DFT results

| crystal | symmetry | observed | functional | result |
|---|---|---|---|---|
| monoclinic HfN6Np3Zr2 | C2/m, No. 12 | - | r2SCAN | per-atom electron population of the occupied Np(6d) states 1.8; DOS-weighted average of E − EF over occupied Np 6d states -3.68 eV; per-atom electron population of the occupied Np(5f) states 4.0; DOS-weighted average of E − EF over occupied Np 5f states -1.13 eV; per-atom electron population of the occupied Hf(5d) states 2.2; DOS-weighted average of E − EF over occupied Hf 5d states -4.05 eV |
| LaNi10Si2 | Immm | - | r2SCAN | maximum ρλ over the transport axes 21.7 ×10⁻¹⁶ Ω m²; spin polarisation of the current 7 % |
| hexagonal Ga3RhRu2Sc3 | P-62m, No. 189 | - | r2SCAN | average Bader volume per Sc atom 10.6 Å3; average Bader volume per Ru atom 23.5 Å3; average Bader volume per Rh atom 20.5 Å3; average Bader volume per Ga atom 16.5 Å3 |
| triclinic In7Mg4Sn | P-1, No. 2 | - | r2SCAN | C45 -0.1 GPa; C46 0.3 GPa; C56 -1.9 GPa |
| Ca3Ga2N4 | C2/c | - | r2SCAN | me* at 14° from c 0.25 m_0; me* along b 0.27 m_0; electron eff. mass (14° off the (100) normal) 0.35 m_0 |
| orthorhombic CaF8Y2 | Fmm2, No. 42 | - | r2SCAN | energy separation between the two highest valence bands 0.04 eV |
| orthorhombic F6NiTcTl | Imma, No. 74 | - | r²SCAN+U shifted to the HSE06 gap | a-axis refractive index at 589 nm 1.83; refractive index along the b axis at 589 nm 1.71; RI at 589 nm (along c) 1.70 |
| monoclinic As7Cs2Na | P21/c, No. 14 | - | r²SCAN+rVV10 | electron effective mass m* 1.00 m_0 |
| cubic AgIrY4 | F-43m, No. 216 | - | r2SCAN | principal EFG component Vzz at the Ag site -2.59 ×10²¹ V/m²; electric field gradient asymmetry η at the silver nucleus 0.00 |
| LaPdAuAl2 | P4/nmm | - | r2SCAN | mean atomic volume 20 Å3/atom |
| tetragonal Ga2Si2Sr | I4/mmm, No. 139 | - | HSE06 | calculated band gap 0.0 eV |
| Sr2MnS3 | Pnma | - | r2SCAN | magnetic transition temperature from mean-field theory (MFT) 235 K; asymptotic Curie temperature -284 K; magnon bandwidth 27 meV |
| hexagonal In3La | P63/mmc, No. 194 | - | r2SCAN | average Bader volume per La atom 24.2 Å3; average Bader volume per In atom 27.9 Å3 |
| trigonal I2Yb | P-3m1, No. 164 | density 5.8 g/cm³ (hexagonal) | r²SCAN+rVV10 | rigidity modulus 9.1 GPa; Young's modulus 22.8 GPa; ν 0.25; ρ 6.05 g/cm3; bulk modulus −V(∂P/∂V) 14.6 GPa; A^U 1.2 |
| monoclinic Bi3Ca3Pd | C2/m, No. 12 | - | r²SCAN+rVV10 | principal EFG component Vzz at the Pd site 3.87 ×10²¹ V/m²; electric field gradient asymmetry η at the palladium nucleus 0.50; magnitude of CQ(Pd) 61.7 MHz; highest Pd NQR frequency 17.7 MHz |
| tetragonal FeHfPt2 | I4/mmm, No. 139 | - | r2SCAN | ε2^inter(3 eV) 17; ε2^inter(5 eV) 11 |
| Rb6CaO4 | P63mc | - | HSE06 | calculated minimum direct band gap 2.84 eV; calculated Eg^SOC 2.84 eV |
| orthorhombic B4HfV3 | Pmm2, No. 25 | - | r2SCAN | bulk modulus 251 GPa |
| 1T-TiTe2 | P-3m1 | formation enthalpy -50.9 kcal/mol | r²SCAN+rVV10 | E_form -0.8 eV per atom |
| La2ZnGa4Al3 | P-4m2 | - | r2SCAN | ratio of absorption cross-section to particle volume for a small sphere suspended in water at wavelengths of 400 to 700 nm 11 μm²/μm³; ratio of absorption cross-section to particle volume for a small sphere suspended in water at wavelengths of 700 to 1350 nm 4.0 μm²/μm³ |
| Tm(HCO2)3 | R3m | - | r2SCAN | energy separation between the two highest valence bands 0.00 eV |
| tetragonal BaCu2InS4 | I-42m, No. 121 | - | r2SCAN | principal EFG component Vzz at the S site -11.3 ×10²¹ V/m²; electric field gradient asymmetry η at the sulfur nucleus 0.08; magnitude of CQ(S) 19.0 MHz; highest S NQR frequency 9.53 MHz |
| BaSrBiNbO6 | P222 | - | r2SCAN | mean atomic volume 15 Å3/atom |
| triclinic C12H16N2OS | P-1, No. 2 | - | r²SCAN+rVV10 | H–N nearest-neighbor distance 1.02 Å; C–H nearest-neighbor distance 1.08 Å; C–O nearest-neighbor distance 1.22 Å; C–N nearest-neighbor distance 1.33 Å; minimum C–C interatomic distance 1.39 Å; C–S nearest-neighbor distance 1.68 Å |